Calculated properties

When the reaction [C3H7O]* + Mo(CO)6 → [C3H7O]Mo(CO)5* + CO at a full inhibitor layer of isopropanol (bound by iPrOH + OH* → C3H7O* + H2O; 3.6 per nm²), less one molecule per cell, on amorphous Al2O3 with 7.2×10¹⁴ OH/cm² (lateral cell area 1.11 nm², under 10 Pa of gas) is calculated with transition-state theory on r2SCAN+rVV10 (remark: not checked against measurements; one patch of a glass that a learned potential made; the slab has a lower form; with estimated vibrations), the Arrhenius activation energy of the reaction from the adsorbed state (250 °C) is 1.38 eV, the log10 of the prefactor of the reaction from the adsorbed state in s⁻¹ (250 °C) is 12.4, the log10 of the rate constant of the reaction from the adsorbed state in s⁻¹ (250 °C) is -0.9, the log10 of the reverse rate constant in s⁻¹ (250 °C) is 8.9 and the log10 of the reaction probability per collision (250 °C) is -11.7.
When the reaction Ru(tmm)(CO)3 → Ru(tmm)(CO)2* + CO (Ru(tmm)(CO)3 = tricarbonyl(trimethylenemethane)ruthenium) at a full inhibitor layer of trichloro(propyl)silane (bound by Si(nPr)Cl3 + H* → SiC3H7Cl2* + HCl; 2.6 per nm²) on amorphous Si3N4 with 4.3 NH2 and 4.3 NH per 100 Å² of surface (lateral cell area 1.16 nm², under 10 Pa of gas) is calculated with transition-state theory on r2SCAN+rVV10 (remark: not checked against measurements; a higher saddle may lie on the way; from a constrained structure, not a true saddle; its edge-sharing tetrahedra may be unusually reactive; one patch of a glass that a learned potential made; the slab has a lower form; with estimated vibrations), the Arrhenius activation energy of the reaction from the adsorbed state (250 °C) is 2.52 eV, the log10 of the prefactor of the reaction from the adsorbed state in s⁻¹ (250 °C) is 13.5, the log10 of the rate constant of the reaction from the adsorbed state in s⁻¹ (250 °C) is -10.8, the log10 of the reverse rate constant in s⁻¹ (250 °C) is 5.8 and the log10 of the reaction probability per collision (250 °C) is -23.4.
When the reaction O-H* + HfCl4 → O-HfCl3* + HCl at a full inhibitor layer of butyltrihydroxysilane (bound by Si(nBu)(OH)3 + H* → SiC4H11O2* + H2O; 2.8 per nm²), less one molecule per cell, on amorphous SiO2 with 4.1×10¹⁴ OH/cm² (lateral cell area 1.45 nm², under 10 Pa of gas) is calculated with transition-state theory on rev-vdW-DF2//r2SCAN+rVV10 (remark: not checked against measurements; one patch of a glass that a learned potential made; the slab has a lower form; the top may be a constrained point on the way into the layer; with estimated vibrations), the Arrhenius activation energy of the reaction from the adsorbed state (250 °C) is 0.55 eV, the log10 of the rate constant of the reaction from the adsorbed state in s⁻¹ (250 °C) is 7.8, the log10 of the reverse rate constant in s⁻¹ (250 °C) is 8.7 and the log10 of the reaction probability per collision (250 °C) is 0.0.
When the reaction Ru(chd)(CO)3 → Ru(chd)(CO)2* + CO* (Ru(chd)(CO)3 = tricarbonyl(1,3-cyclohexadiene)ruthenium) at a full inhibitor layer of pyridine (bound by pyridine → C5H4N* + ½ H2; 4.5 per nm²) on bare TiN(100) slab (lateral cell area 1.78 nm², under 10 Pa of gas) is calculated with transition-state theory on optB88-vdW//r2SCAN+rVV10 (remark: not checked against measurements; a higher saddle may lie on the way; from a constrained structure, not a true saddle; its electronic state is in doubt; with estimated vibrations), the Arrhenius activation energy of the reaction from the adsorbed state (250 °C) is 2.08 eV, the log10 of the rate constant of the reaction from the adsorbed state in s⁻¹ (250 °C) is -8.7 and the log10 of the forward rate per site in s⁻¹, ignoring the reverse reaction (250 °C) is -17.3.